First-principles data

With r²SCAN ΔSCF on r²SCAN+rVV10 geometries, we obtain for a Cl atom (bonded to Ge) of intact adsorbed GeCl4 on bare (111)-oriented iridium surface (surface coverage 0.98 nm⁻²) (remark: its lab check passed, but had no case like this; partly dissociated, with a bond stretched by over 18%; at best metastable, as a reacted form is lower; a charge-transfer final state, so the main line may lie higher) a Cl 2p3/2 BE (vs. EF, one-point calibration to experiment) of 198.14 eV.